Calculated properties

- O-vacancy center near the dielectric/semiconductor interface of HfO2/SiO2/s-Si0.75Ge0.25(001) (strained to Si), 0.7 Å into the amorphous SiO2 from interface 1, the upper (001) face of Si0.75Ge0.25 against SiO2, total charge 0, reaction: Si-Si + H2 → Si-H + H-Si: RPBE (remark: one path at one site in one model; the reactants have a lower arrangement; not checked against measurements) forward energy barrier 1.08 eV, ΔE_rxn -1.15 eV
- a Si dangling bond (backed by three Si) near the interface of HfO2/SiO2 on Si(001), 0.4 Å into the Si from interface 1, the upper (001) face of Si against SiO2, total charge +1, reaction: Si-H + H on an anion → bare Si + H2: HISS (remark: one path at one site in one model; the reactants have a lower arrangement; the same calculation in HSE06 missed its lab check) forward energy barrier 1.32 eV
- threefold-coordinated N with a dangling bond (bonded to two Si and one Ga) near Si3N4/Al0.25Ga0.75N interfaces on polar Al0.25Ga0.75N faces, 1.4 Å into the amorphous Si3N4 from interface 1, the metal face, (0001), of Al0.25Ga0.75N against Si3N4, total charge 0, reaction: N• + H2 → N-H + H: HISS (remark: one path at one site in one model; the dangling bond's spin starts on another atom; an end point may not be fully relaxed; not checked against measurements) forward energy barrier 0.69 eV, reverse barrier 0.68 eV, ΔE_rxn 0.01 eV
- vacant O site near the junction of SiO2 with the (001) surface of Si, 0.0 Å into the Si from interface 1, total charge +1, reaction: Si-H-Si → Si-Si + H on a nearby anion: hybrid DFT (HSE06) (remark: one path at one site in one model; more than one step, with one saddle converged; not checked against measurements) forward energy barrier 1.49 eV, reverse barrier 1.22 eV
- near-interface As dangling bond back-bonded to one Al, one Ga and one In in Al2O3/As-terminated In0.5Ga0.5As(001), 1.0 Å into the In0.5Ga0.5As from interface 2, the lower As-terminated (001) face of In0.5Ga0.5As against Al2O3, total charge 0, reaction: As-H + HF → As-F + H2: r2SCAN+rVV10 (remark: one path at one site in one model; an end point may not be fully relaxed; more than one step, with one saddle converged; the path dips below its start; not checked against measurements) forward energy barrier 0.97 eV
- C dangling bond (backed by three Si, a C adatom over a second-layer C) near the interface of nitrided SiO2 on the polar faces of 4H-SiC, 0.5 Å into the amorphous SiO2 from interface 1, the Si face, (0001), of 4H-SiC against nitrided SiO2, total charge +1, reaction: C-H + H on an anion → bare C + H2: HISS (remark: one path at one site in one model; the bonds that change differ from those named; an end point may not be fully relaxed; more than one step, with one saddle converged; the path dips below its start; the reactants have a lower arrangement; the same calculation in HSE06 missed its lab check) forward energy barrier 1.30 eV
- near-interface regular Zn–O bond, a-Al2O3 on a-InGa3Zn2O8, 1.6 Å into the amorphous InGa3Zn2O8 from interface 1, total charge 0, reaction: Zn-O + H2O → Zn-OH + H-O: hybrid DFT (HSE06) (remark: one path at one site in one model; the bonds that change differ from those named; not checked against measurements) forward energy barrier 0.83 eV, reverse barrier 0.48 eV, ΔE_rxn 0.35 eV
- regular Hf-O bond near the interface of monoclinic HfO2(001) on amorphous SiO2, 0.3 Å into the monoclinic HfO2 from interface 1, total charge 0, reaction: Hf-O + NH3 → Hf-NH2 + H-O: hybrid DFT (HSE06) (remark: one path at one site in one model; not checked against measurements) forward energy barrier 2.22 eV, reverse barrier 0.81 eV, ΔE_rxn 1.41 eV
- regular O atom near the a-HfO2/a-InGa3Zn2O8 interface, 6.3 Å into the amorphous InGa3Zn2O8 from interface 1, total charge +1, reaction: O-H → H on another O, sought towards the channel's middle: HISS (remark: one path at one site in one model; not checked against measurements) forward energy barrier 0.10 eV, reverse barrier 0.08 eV, ΔE_rxn 0.02 eV
- threefold-coordinated Ge atom with one dangling bond and three Ge neighbours, near the interface between GeO2 and Ge(001), 1.5 Å into the Ge from interface 2, total charge 0, reaction: Ge-H → H in one of that atom's back bonds: hybrid DFT (HSE06) (remark: one path at one site in one model; the bonds that change differ from those named; not checked against measurements) forward energy barrier 1.10 eV, reverse barrier 0.42 eV, ΔE_rxn 0.69 eV
- silicon dangling bond with two N neighbors and one O neighbor, near the interface between Si(001) and Si4O5N2, 1.9 Å into the amorphous Si4O5N2 from interface 1, total charge 0, reaction: Si• + H2O → Si-OH + H: HISS (remark: one path at one site in one model; an end point may not be fully relaxed; more than one step, with one saddle converged; the path dips below its start; not checked against measurements) forward energy barrier 0.73 eV
- O vacancy near the amorphous SiO2/amorphous InGaZnO4 interface, 6.4 Å into the amorphous InGaZnO4 from interface 1, total charge 0, reaction: the O vacancy + H2 → 2 H on its cations: RPBE (remark: one path at one site in one model; may include a change elsewhere in the stack; the reactants have a lower arrangement; not checked against measurements) forward energy barrier 0.22 eV, ΔE_rxn -0.73 eV